Calculated properties

| Compound | Space group | System | Method | Remark | Result |
|---|---|---|---|---|---|
| Rh7ScCa2P3 | I-4m2 | neutral Ca vacancy (VCa), 26-atom host supercell, chemical potentials taken from the elemental phases | hybrid DFT (HSE06) | doubtful: it includes the strain energy of another functional's geometry | formation energy 4.06 eV |
| MoPt2-type Pt2W | - | Si-for-W substitution (SiW), substitution level 1/9 | hybrid DFT (HSE06) | doubtful: it includes the strain energy of another functional's geometry | substitution energy 0.35 eV |
| Cu3AgSr2As4 | C222 | Li-for-Cu substitution (LiCu) (4-fold site), substitution level 1/9 | r2SCAN+D3(BJ) | - | substitution energy -1.34 eV |
| VTa4NbC6 | P3m1 | Ti substituting for V, 1 in 4 | DFT-PBEsol | - | mean density of states in a window of roughly ±0.4 eV centred on EF 0.340 states/eV per atom |